First-principles data

H₈PbSr₂ in C2/m, #12 by evGW0@r²SCAN -> computed band gap 2.95 eV
PtSe₆Ti₂ in C2/m, #12, pressurized to 6 GPa by r²SCAN+D3(BJ) -> electronic density of states near the Fermi level (within about 0.2 eV) 0.135 states/eV per atom
B₄TaV in Pmma, #51 by MACE-MPA-0 (machine-learned potential) (remark: without LO-TO splitting) -> top zone-centre optical mode 914 cm⁻¹
MgPb₃S₄ in P4/mmm, #123 by optB86b-vdW -> electron effective mass 0.15 m_0
Ge₄O₇S in R3, #146 by HSE06 -> computed direct band gap 1.401 eV
Co₃GeOs₂ in P3̄m1, #164 by BEEF-vdW (remark: doubtful) -> V/N 12.6 Å³/atom
C₂H₁₀BN in P2₁/c, #14 by HSE06+D3 (remark: doubtful) -> m_h* (harmonic average over directions) 2.763 m_0
Au₆InSb in Pmm2, #25, uniaxial strain ε = +1.5% along [100] by LDA -> computed band gap 0.00 eV